formula, case, functional, surface energy σ [J/m2]
β-Ge3N4, (21-30) slab, r2SCAN+rVV10, 2.20